First-principles data

With rev-vdW-DF2, we obtain for atomic F on the Si-terminated hexagonal MoSi2(10-11) surface (most favorable site of the most weakly adsorbed atom at a surface coverage of 5.6 F atoms per nm² (4 per supercell), the rest left on the surface) a vibrational wavenumber of F in the frozen host (lowest of its three modes) of 142 cm^-1, a F local vibrational mode (LVM) frequency, middle of three, host frozen of 185 cm^-1 and a highest of three vibrational eigenfrequencies with only the F atom free to move of 641 cm^-1.